First-principles data

Crystal  System  Method  Remark  Core-level C 1s binding-energy shift (relative to C bonded to H, C and N in gaseous IMe) [eV]
amorphous SiO2 with 4.1 OH groups/nm²  C atom (bonded to H, C and N; one of 2 alike) of intact adsorbed 1,3-dimethylimidazol-2-ylidene, coverage 0.69 × 10¹⁴ cm⁻²  PBEsol ΔSCF on r2SCAN+rVV10 geometries  not checked against measurements; one small patch, and a learned potential made the glass; the surface is metastable, as it has a lower form; at best metastable, as a reacted form is lower  1.14